DFT results

At the DFT (r2SCAN) level, CaAu₂Ga intermetallic in R-3m shows a reflectance at 450 nm of 50 %, a reflectance at 550 nm of 68 %, a reflectance at 633 nm of 74 % and a reflectance at 650 nm of 74 %.
According to DFT (r2SCAN), V2MnCoIr2Ga2 in P-4m2 has a reflectance at 450 nm of 53 %, a reflectance at 550 nm of 50 %, a reflectance at 633 nm of 47 % and a reflectance at 650 nm of 47 %.